With rev-vdW-DF2, we obtain for solid Fe(C7H3N2)(C5H5) (C7H3N2 has SMILES N#CC1=CC=CC1=C=[N-]) (molecular crystal, space group P21/m, Z = 2 in the primitive cell) an average Fe–C bond length of 2.037 angstrom, a shortest intermolecular N···H distance of 2.49 angstrom, a shortest intermolecular C···H distance of 2.83 angstrom, a shortest intermolecular N···C distance of 3.38 angstrom and a shortest intermolecular Fe···N distance of 3.99 angstrom.